First-principles data

HSE06@PBE gives an atomically thin sheet of SnPbO2 [P4/nmm, #129] (3-layer stack) (remark: doubtful) an ionization potential (IP) of 3.93 eV.
PBE predicts that a substitutional Cl impurity at the C site in Nb2WCN2 [P3m1, #156] (1 in every 4 substituted) has a density of electronic states g(E) within roughly 0.4 eV on either side of the Fermi level of 0.233 states/eV per atom.